First-principles data

r2SCAN predicts that K2InF5 (space group P4/mmm) (remark: without LO-TO splitting) has a top zone-centre optical mode of 580 cm⁻¹.
PET-OMat-S (machine-learned potential) gives cubic RuNiMgGa (space group F-43m) (remark: without LO-TO splitting) a top zone-centre optical mode of 329 cm⁻¹.